Relaxed structures from a DFT study of the etch step (*Ge)2(*GeBr)GeBr + F(g) → (*Ge)2GeBrF + *GeBr• (F• breaking the Ge-Ge dimer bond) on Ge(100)-(2×1), with one Br on each dimer atom

They can include metastable forms and reference structures, such as a clean host or a free molecule. Learned potentials proposed many of the starting structures, and made any amorphous part.

A slab (Br8FGe56H16), relaxed in r2SCAN+rVV10 with the first 32 atoms held:
81
Lattice="11.3135 0 0 0 11.3135 0 0 0 25" pbc="T T F"
H 3.677 0.849 6.007
H 9.331 0.846 6
H 4.808 1.98 6.007
H 10.467 1.982 6
H 0.846 3.674 6
H 6.505 3.677 6.007
H 1.982 4.811 6
H 7.637 4.808 6.007
H 3.674 6.503 6
H 9.334 6.505 6.007
H 4.811 7.639 6
H 10.465 7.637 6.007
H 0.849 9.334 6.007
H 6.503 9.331 6
H 1.98 10.465 6.007
H 7.639 10.467 6
Ge 2.828 0 6.937
Ge 8.485 0 6.937
Ge 0 2.828 6.937
Ge 5.657 2.828 6.937
Ge 2.828 5.657 6.937
Ge 8.485 5.657 6.937
Ge 0 8.485 6.937
Ge 5.657 8.485 6.937
Ge 1.414 1.414 8.352
Ge 7.071 1.414 8.352
Ge 4.243 4.243 8.352
Ge 9.899 4.243 8.352
Ge 1.414 7.071 8.352
Ge 7.071 7.071 8.352
Ge 4.243 9.899 8.352
Ge 9.899 9.899 8.352
Ge 11.292 0.015 9.771
Ge 8.5 2.807 9.771
Ge 2.809 2.85 9.762
Ge 0.022 5.638 9.762
Ge 5.643 5.676 9.764
Ge 2.848 8.471 9.764
Ge 8.435 8.527 9.781
Ge 5.698 11.263 9.781
Ge 4.26 1.419 11.075
Ge 7.074 4.246 11.111
Ge 9.904 7.088 11.075
Ge 1.418 9.903 11.111
Ge 1.411 4.24 11.24
Ge 4.234 7.062 11.225
Ge 9.876 1.391 11.252
Ge 6.957 9.785 11.319
Ge 2.823 0.044 12.463
Ge 5.657 2.823 12.483
Ge 8.528 5.652 12.463
Ge 11.308 8.486 12.484
Ge 11.308 2.823 12.717
Ge 2.826 5.655 12.725
Ge 8.43 11.258 12.704
Ge 5.428 8.257 13.059
Ge 1.475 1.369 14.024
Ge 7.026 1.477 14.018
Ge 4.328 4.2 14.016
Ge 9.855 4.303 14.023
Ge 1.372 7.156 14.016
Ge 9.962 9.855 14.019
Ge 7.244 6.976 14.052
Ge 4.148 10.073 14.051
F 4.388 7.217 14.343
Ge 5.135 0.592 15.315
Ge 3.35 2.349 15.289
Ge 7.979 3.346 15.297
Ge 6.213 5.126 15.298
Ge 10.834 6.179 15.29
Ge 9.077 7.964 15.316
Ge 2.298 9.042 15.298
Ge 0.517 10.808 15.297
Br 8.556 2.773 17.45
Br 5.672 0.008 17.474
Br 11.258 0.072 17.451
Br 2.794 2.879 17.458
Br 0.052 5.621 17.457
Br 5.671 5.64 17.47
Br 2.812 8.5 17.47
Br 8.493 8.499 17.475

A slab (Br8FGe56H16), relaxed in r2SCAN+rVV10 with the first 32 atoms held:
81
Lattice="11.3135 0 0 0 11.3135 0 0 0 25" pbc="T T F"
H 3.677 0.849 6.007
H 9.331 0.846 6
H 4.808 1.98 6.007
H 10.467 1.982 6
H 0.846 3.674 6
H 6.505 3.677 6.007
H 1.982 4.811 6
H 7.637 4.808 6.007
H 3.674 6.503 6
H 9.334 6.505 6.007
H 4.811 7.639 6
H 10.465 7.637 6.007
H 0.849 9.334 6.007
H 6.503 9.331 6
H 1.98 10.465 6.007
H 7.639 10.467 6
Ge 2.828 0 6.937
Ge 8.485 0 6.937
Ge 0 2.828 6.937
Ge 5.657 2.828 6.937
Ge 2.828 5.657 6.937
Ge 8.485 5.657 6.937
Ge 0 8.485 6.937
Ge 5.657 8.485 6.937
Ge 1.414 1.414 8.352
Ge 7.071 1.414 8.352
Ge 4.243 4.243 8.352
Ge 9.899 4.243 8.352
Ge 1.414 7.071 8.352
Ge 7.071 7.071 8.352
Ge 4.243 9.899 8.352
Ge 9.899 9.899 8.352
Ge 11.295 0.018 9.754
Ge 2.811 2.845 9.767
Ge 8.505 2.809 9.768
Ge 0.017 5.637 9.762
Ge 5.642 5.668 9.76
Ge 2.849 8.462 9.764
Ge 8.464 8.504 9.763
Ge 5.67 11.307 9.761
Ge 4.249 1.422 11.116
Ge 7.073 4.245 11.108
Ge 9.893 7.06 11.099
Ge 1.413 9.902 11.088
Ge 9.923 1.424 11.243
Ge 1.407 4.245 11.243
Ge 4.246 7.059 11.241
Ge 7.066 9.914 11.233
Ge 2.818 0.001 12.472
Ge 5.674 2.832 12.508
Ge 8.502 5.627 12.504
Ge -0.001 8.479 12.461
Ge 8.503 0.004 12.695
Ge 11.29 2.855 12.738
Ge 2.833 5.637 12.71
Ge 5.653 8.498 12.685
Ge 1.491 1.381 14.016
Ge 7.038 1.462 14.027
Ge 1.337 7.113 13.991
Ge 7.165 7.06 13.984
Ge 9.973 9.839 14.008
Ge 4.166 9.948 13.992
Ge 4.313 4.185 14.053
Ge 9.73 4.214 14.096
Ge 0.52 10.816 15.249
Ge 5.132 0.489 15.287
Ge 3.371 2.291 15.318
Ge 6.114 5.311 15.291
Ge 10.763 6.139 15.263
Ge 9.036 7.968 15.28
Ge 2.27 9.015 15.276
Ge 7.528 3.284 15.676
F 6.052 2.732 16.596
Br 5.387 6.041 17.346
Br 8.99 3.03 17.439
Br 0.167 5.772 17.418
Br 5.695 10.987 17.358
Br 11.251 11.301 17.421
Br 2.753 2.794 17.471
Br 8.533 8.43 17.476
Br 2.721 8.602 17.489

A slab (Br8FGe56H16, net moment 1 μB), relaxed in r2SCAN+rVV10 with the first 32 atoms held:
81
Lattice="11.3135 0 0 0 11.3135 0 0 0 25" pbc="T T F"
H 3.677 0.849 6.007
H 9.331 0.846 6
H 4.808 1.98 6.007
H 10.467 1.982 6
H 0.846 3.674 6
H 6.505 3.677 6.007
H 1.982 4.811 6
H 7.637 4.808 6.007
H 3.674 6.503 6
H 9.334 6.505 6.007
H 4.811 7.639 6
H 10.465 7.637 6.007
H 0.849 9.334 6.007
H 6.503 9.331 6
H 1.98 10.465 6.007
H 7.639 10.467 6
Ge 2.828 0 6.937
Ge 8.485 0 6.937
Ge 0 2.828 6.937
Ge 5.657 2.828 6.937
Ge 2.828 5.657 6.937
Ge 8.485 5.657 6.937
Ge 0 8.485 6.937
Ge 5.657 8.485 6.937
Ge 1.414 1.414 8.352
Ge 7.071 1.414 8.352
Ge 4.243 4.243 8.352
Ge 9.899 4.243 8.352
Ge 1.414 7.071 8.352
Ge 7.071 7.071 8.352
Ge 4.243 9.899 8.352
Ge 9.899 9.899 8.352
Ge 0.011 5.647 9.747
Ge 5.666 11.302 9.748
Ge 11.295 0.019 9.761
Ge 2.818 2.848 9.762
Ge 8.508 2.805 9.754
Ge 5.633 5.681 9.764
Ge 2.845 8.469 9.762
Ge 8.465 8.496 9.762
Ge 4.254 1.415 11.111
Ge 7.075 4.239 11.087
Ge 9.898 7.061 11.11
Ge 1.413 9.901 11.105
Ge 9.898 1.415 11.246
Ge 1.42 4.272 11.214
Ge 7.042 9.893 11.216
Ge 4.237 7.077 11.255
Ge 5.695 2.822 12.482
Ge 8.493 5.618 12.482
Ge 0.006 8.474 12.482
Ge 2.84 11.307 12.482
Ge 0.025 2.856 12.656
Ge 2.807 5.676 12.707
Ge 5.639 8.504 12.71
Ge 8.457 11.29 12.657
Ge 1.479 1.389 13.969
Ge 7.016 1.436 14.024
Ge 4.274 4.142 13.966
Ge 9.881 4.299 14.021
Ge 7.172 7.034 13.97
Ge 9.924 9.834 13.969
Ge 1.36 7.169 14.075
Ge 4.146 9.955 14.076
Ge 0.429 10.884 15.179
Ge 5.126 0.52 15.287
Ge 3.343 2.301 15.276
Ge 8.116 3.203 15.295
Ge 5.719 5.589 15.282
Ge 10.796 6.188 15.286
Ge 9.013 7.968 15.277
Ge 2.191 9.123 15.34
F 6.52 4.764 16.619
Br 4.385 6.935 16.571
Br 11.101 0.206 17.292
Br 8.671 2.659 17.448
Br 2.863 2.932 17.435
Br 8.383 8.446 17.437
Br 0.017 5.655 17.46
Br 5.662 11.303 17.461
Br 2.288 9.029 17.663

A slab (Br8FGe56H16, net moment 1 μB), relaxed in r2SCAN+rVV10 with the first 32 atoms held:
81
Lattice="11.3135 0 0 0 11.3135 0 0 0 25" pbc="T T F"
H 3.677 0.848 6.007
H 9.331 0.846 6
H 4.808 1.98 6.007
H 10.467 1.982 6
H 0.846 3.674 6
H 6.505 3.677 6.007
H 1.982 4.811 6
H 7.637 4.808 6.007
H 3.674 6.503 6
H 9.334 6.505 6.007
H 4.811 7.639 6
H 10.465 7.637 6.007
H 0.848 9.334 6.007
H 6.503 9.331 6
H 1.98 10.465 6.007
H 7.639 10.467 6
Ge 2.828 0 6.937
Ge 8.485 0 6.937
Ge 0 2.828 6.937
Ge 5.657 2.828 6.937
Ge 2.828 5.657 6.937
Ge 8.485 5.657 6.937
Ge 0 8.485 6.937
Ge 5.657 8.485 6.937
Ge 1.414 1.414 8.352
Ge 7.071 1.414 8.352
Ge 4.243 4.243 8.352
Ge 9.899 4.243 8.352
Ge 1.414 7.071 8.352
Ge 7.071 7.071 8.352
Ge 4.243 9.899 8.352
Ge 9.899 9.899 8.352
Ge 11.296 0.017 9.763
Ge 2.814 2.845 9.756
Ge 8.509 2.805 9.758
Ge 0.009 5.643 9.754
Ge 5.632 5.682 9.76
Ge 2.848 8.466 9.762
Ge 8.469 8.499 9.757
Ge 5.67 11.304 9.754
Ge 4.244 1.419 11.11
Ge 7.071 4.242 11.083
Ge 9.895 7.069 11.11
Ge 1.416 9.898 11.104
Ge 1.408 4.245 11.217
Ge 7.068 9.905 11.217
Ge 9.9 1.413 11.251
Ge 4.24 7.073 11.254
Ge 5.688 2.826 12.476
Ge 8.487 5.625 12.475
Ge 0.005 8.478 12.484
Ge 2.835 11.308 12.484
Ge 0.019 2.828 12.688
Ge 2.802 5.647 12.681
Ge 5.666 8.511 12.681
Ge 8.486 11.295 12.688
Ge 1.469 1.341 14.018
Ge 7.01 1.454 14.014
Ge 4.261 4.13 13.963
Ge 9.859 4.304 14.014
Ge 1.362 7.131 14.029
Ge 7.184 7.052 13.963
Ge 9.973 9.845 14.018
Ge 4.182 9.952 14.029
Ge 5.585 5.728 15.236
Ge 5.13 0.519 15.276
Ge 3.339 2.288 15.272
Ge 8.089 3.224 15.313
Ge 10.795 6.184 15.276
Ge 9.025 7.975 15.272
Ge 2.323 8.991 15.296
Ge 0.544 10.77 15.276
F 4.331 6.983 15.365
Br 8.921 2.394 17.289
Br 2.789 2.921 17.416
Br 6.06 5.252 17.436
Br 8.391 8.524 17.415
Br 5.664 0.045 17.465
Br 11.27 5.651 17.465
Br 2.739 8.575 17.521
Br 0.098 11.214 17.491

A slab (Br8FGe56H16), relaxed in r2SCAN+rVV10 with the first 32 atoms held:
81
Lattice="11.3135 0 0 0 11.3135 0 0 0 25" pbc="T T F"
H 3.677 0.849 6.007
H 9.331 0.846 6
H 4.808 1.98 6.007
H 10.467 1.982 6
H 0.846 3.674 6
H 6.505 3.677 6.007
H 1.982 4.811 6
H 7.637 4.808 6.007
H 3.674 6.503 6
H 9.334 6.505 6.007
H 4.811 7.639 6
H 10.465 7.637 6.007
H 0.849 9.334 6.007
H 6.503 9.331 6
H 1.98 10.465 6.007
H 7.639 10.467 6
Ge 2.828 0 6.937
Ge 8.485 0 6.937
Ge 0 2.828 6.937
Ge 5.657 2.828 6.937
Ge 2.828 5.657 6.937
Ge 8.485 5.657 6.937
Ge 0 8.485 6.937
Ge 5.657 8.485 6.937
Ge 1.414 1.414 8.352
Ge 7.071 1.414 8.352
Ge 4.243 4.243 8.352
Ge 9.899 4.243 8.352
Ge 1.414 7.071 8.352
Ge 7.071 7.071 8.352
Ge 4.243 9.899 8.352
Ge 9.899 9.899 8.352
Ge 11.297 0.017 9.763
Ge 2.821 2.841 9.755
Ge 8.513 2.8 9.757
Ge 0.008 5.644 9.755
Ge 5.629 5.685 9.757
Ge 2.845 8.469 9.763
Ge 8.472 8.493 9.755
Ge 5.67 11.306 9.755
Ge 4.244 1.416 11.131
Ge 7.071 4.243 11.087
Ge 9.898 7.069 11.131
Ge 1.414 9.899 11.122
Ge 1.415 4.242 11.202
Ge 7.071 9.899 11.202
Ge 9.903 1.41 11.251
Ge 4.239 7.075 11.251
Ge 2.83 0.001 12.517
Ge 5.68 2.851 12.503
Ge 8.462 5.634 12.503
Ge -0.001 8.483 12.517
Ge 0.04 2.823 12.663
Ge 2.79 5.661 12.662
Ge 5.652 8.524 12.662
Ge 8.491 11.273 12.663
Ge 6.97 1.368 13.987
Ge 4.197 4.141 13.989
Ge 9.945 4.343 13.987
Ge 7.171 7.116 13.989
Ge 1.468 1.367 14.056
Ge 1.361 7.117 14.056
Ge 9.946 9.845 14.057
Ge 4.196 9.952 14.055
Ge 8.393 2.92 15.2
Ge 5.749 5.564 15.204
Ge 2.307 9.006 15.285
Ge 0.525 10.788 15.284
Ge 5.121 0.502 15.352
Ge 3.332 2.291 15.354
Ge 10.811 6.192 15.353
Ge 9.022 7.981 15.354
F 7.073 4.242 15.711
Br 8.933 2.379 17.341
Br 5.215 6.098 17.349
Br 2.821 2.896 17.522
Br 0.012 5.585 17.521
Br 8.417 8.494 17.522
Br 2.718 8.595 17.519
Br 0.12 11.196 17.52
Br 5.726 11.301 17.52
